Computed values

formula & space group & system & theory & remark & ΔE_sub [eV] \\
\hline
bixbyite In2O3 & - & substitutional Bi on the In site (site 1 of 2), 1/16 substitution & r²SCAN+rVV10 & - & 1.98 \\
LaZnIn & P31m & Ga substituting for Zn (next to 3 In and 6 La), 1 in 9 & DFT (PBEsol) & - & -0.53 \\
Rb2CaCdF6 & Fm-3m & substitutional In on the Cd site, 1/4 substitution & r2SCAN meta-GGA & - & 1.14 \\
Ti10Sn7 & P-31m & substitutional Mo on the Ti site (14-fold site), 1/20 substitution & r2SCAN meta-GGA & - & 0.75 \\
BeZn3S4 & P-43m & substitutional Ga on the Zn site, 1/12 substitution & PET-OMat-S (machine-learned potential) & - & 1.11 \\
VZn7 & Fm-3m & substitutional Hf on the vanadium site, 1/4 substitution & r2SCAN meta-GGA & - & -0.11 \\
Ga4Al4NP7 & P1 & substitutional Cd on the Ga site (site 1 of 4), 1/8 substitution & SevenNet-0 (machine-learned potential) & - & 1.00 \\
MgV2O4 & I4_1/amd & substitutional Sb on the vanadium site, 1/8 substitution & HSE06 hybrid DFT & doubtful: it includes the strain energy of another functional's geometry & 5.89 \\
Ta3MoS6Se2 & Imm2 & Nb substituting for Ta (next to 4 S and 2 Se), 1 in 6 & optB88-vdW & doubtful: it includes the strain energy of another functional's geometry & -0.12 \\
Ti3C2Si & P6_3/mmc & substitutional Zr on the Ti site (3-fold site), 1/24 substitution & DFT (PBEsol) & - & 0.39 \\
TiSiC2 & P3m1 & substitutional Ga on the Si site, 1/9 substitution & r2SCAN meta-GGA & - & 2.11 \\
Rb4HfTe4 & I-42m & substitutional S on the Te site, 1/16 substitution & HSE06 hybrid DFT & - & -0.61 \\
Ca4MgIn3 & R-3m & substitutional Sn on the Mg site, 1/4 substitution & SevenNet-l3i5 (machine-learned potential) & - & -1.00 \\
BaLa3In2 & Pmc21 & Sn substituting for In (10-fold site), 1 in 8 & PET-OMat-S (machine-learned potential) & - & -0.70 \\
Ba2CuO3 & Immm & substitutional Ge on the Cu site, 1/5 substitution & r2SCAN meta-GGA & - & -0.87 \\
MgNi4O8 & R-3m & P substituting for O (3-fold site), 1 in 16 & r2SCAN meta-GGA & not the ground state & 2.59 \\
YAg2Si2 & I4/mmm & substitutional Ti on the Y site, 1/5 substitution & DFT (PBEsol) & - & 2.56 \\
Mg4Sc5Au & P4/mmm & substitutional Ag on the Mg site (8-fold site), 1/16 substitution & WC & doubtful: it includes the strain energy of another functional's geometry & -0.43 \\
Bi2Te3-type In2Te3 & - & substitutional Re on the In site, 1/14 substitution & SevenNet-0 (machine-learned potential) & doubtful: it includes the strain energy of another functional's geometry & 0.63 \\
rock-salt ZrN & - & substitutional Se on the N site, 1/27 substitution & DFT (PBEsol) & - & 4.37 \\
Li2Ag2TiS4 & I-42m & substitutional Zr on the Ti site, 1/4 substitution & PET-OMat-S (machine-learned potential) & - & -0.36 \\
IrAgBi2O8 & P2/m & substitutional Te on the Bi site, 1/4 substitution & PET-OMAD-S (machine-learned potential) & doubtful: this method may have relaxed the cell to another structure than the given one & 0.44 \\
AgBC4N4 & P-43m & substitutional Pt on the B site, 1/4 substitution & MACE-MPA-0+D3(BJ) (machine-learned potential) & - & 1.78 \\
RbCN5O2 & P1 & Sr substituting for Rb, 1 in 4 & HSE06 hybrid DFT & doubtful: it includes the strain energy of another functional's geometry & -1.89 \\